Simulation summary

## the gas-phase reaction cyclo[CH(SiI3)CHCHCHCH] → cyclo[C(SiI2)CHCHCHCH] + HI
RPBE//PBE0-D3(BJ) results
remark: the same calculation in ωB97M-V missed its lab check on main-group barriers
activation enthalpy at 298 K (one step): 220.1 kJ/mol

## gas-phase reaction Ta((CH3)3CN)(N(CH3)2)3 → TaH((CH3)3CN)(N(CH3)2)2 + CH3NCH2
rev-vdW-DF2//PBE0-D3(BJ) results
remark: the same calculation in ωB97M-V missed its lab check on main-group barriers; the saddle lies below the separated products
activation enthalpy at 298 K (one step): 172.5 kJ/mol

## the gas-phase protolysis Al(CH3)2Cl + CH3OH → Al(CH3O)(CH3)Cl + CH4
ωB97M-V//ωB97X-D3(BJ) results
remark: this method missed its lab check on activation energies
activation enthalpy at 298 K (from separated reactants, singlet path): -22.5 kJ/mol

## gas-phase reaction Si(CH3)3(NHSi(CH3)3) + Si(OH)(CH3)(OSiH3)2 → Si(CH3)(OSiH3)2(OSi(CH3)3) + Si(CH3)3(NH2), second reactant: a molecular model of a silanol beside a methyl; surface modeled: a low-k organosilicate
r2SCAN-D4//ωB97X-D3(BJ) results
remark: not checked against measurements
activation enthalpy at 298 K (from separated reactants, singlet path): 56.5 kJ/mol

## reaction of SiHCl3 with CH3CH(CH3)OH to form SiCl3OCH(CH3)2 and H2 in the gas phase
ωB97M-V//ωB97X-D3(BJ) results
remark: this method missed its lab check on activation energies
activation enthalpy at 298 K (from separated reactants, singlet path): 106.6 kJ/mol

## gas-phase reaction WF6 + H2 → WHF5 + HF
ωB97M(2)//PBE0-D3(BJ) results
remark: not checked against measurements
activation enthalpy at 298 K (one step, from separated reactants): 188.6 kJ/mol

## the gas-phase ligand exchange BBr3 + Zn(C2H5)2 → BBr2CH2CH3 + Zn(C2H5)Br
r2SCAN-D4//ωB97X-D3(BJ) results
remark: not checked against measurements
activation enthalpy at 298 K (from separated reactants, singlet path): 2.5 kJ/mol

## the gas-phase reaction PH2(NHtBu) → PH2(NH2) + Me2C=CH2
CCSD(T)//PBE0-D3(BJ) results
remark: not checked against measurements
activation enthalpy at 298 K (one step): 296.9 kJ/mol